First-principles data

- Mn₁₁Sb₈(100) surface (Pnma, #62): RPBE hydrogen adsorption energy calculated with the RPBE functional -0.56 eV, sulfur adsorption energy calculated with the RPBE functional -2.26 eV, DFT-RPBE ΔΔE_ads(H − S) 1.70 eV
- Fe₃MnSi₈(104) surface (P4/mmm, #123): RPBE hydrogen adsorption energy calculated with the RPBE functional -0.28 eV, chlorine adsorption energy calculated with the RPBE functional -1.09 eV, DFT-RPBE ΔΔE_ads(H − Cl) 0.82 eV
- Ru4Rh5 (I4/mmm), (301) surface: RPBE hydrogen adsorption energy calculated with the RPBE functional -0.437 eV
- Sc12Ni6Al (Im-3), (100) surface: RPBE hydrogen adsorption energy calculated with the RPBE functional -0.93 eV
- Zn₂As₂O₇(110) surface (C2/m, #12): RPBE (remark: relaxed again to a volume 9% larger than its try's) hydrogen adsorption energy calculated with the RPBE functional 0.22 eV
- NaNi4Zn8 (I4/mmm), (110) surface, slab: large: RPBE (remark: relaxed again to a volume 8% larger than its try's) hydrogen adsorption energy calculated with the RPBE functional -0.68 eV, E_ads of CO (RPBE) -1.937 eV, RPBE adsorption energy difference ΔE_H − ΔE_CO 1.26 eV
- NiNb₃(111) surface (Pm3̄n, #223): RPBE hydrogen adsorption energy calculated with the RPBE functional -1.01 eV, E_ads of OH (RPBE) -1.80 eV, RPBE adsorption energy difference ΔE_H − ΔE_OH 0.78 eV
- LaKP₂S₆(100) surface (P2₁/c, #14): RPBE (remark: relaxed again to an a axis 7% longer than its try's) hydrogen adsorption energy calculated with the RPBE functional 1.47 eV
- Ga2BiAs (I-42d): RPBE (remark: relaxed again to a volume 13% larger than its try's) hydrogen adsorption energy calculated with the RPBE functional 0.59 eV
- Sn₂Cu₄Sr(100) surface (I4/mcm, #140): RPBE hydrogen adsorption energy calculated with the RPBE functional -0.05 eV, oxygen adsorption energy calculated with the RPBE functional 0.06 eV, DFT-RPBE ΔΔE_ads(H − O) -0.10 eV
- GaY₃O(010) surface (Cmcm, #63): RPBE hydrogen adsorption energy calculated with the RPBE functional -0.92 eV
- Mn₄NdSi₂(010) surface (Cmmm, #65): RPBE (remark: relaxed again to a b axis 7% shorter than its try's) hydrogen adsorption energy calculated with the RPBE functional -0.31 eV, nitrogen adsorption energy calculated with the RPBE functional -0.80 eV, DFT-RPBE ΔΔE_ads(H − N) 0.486 eV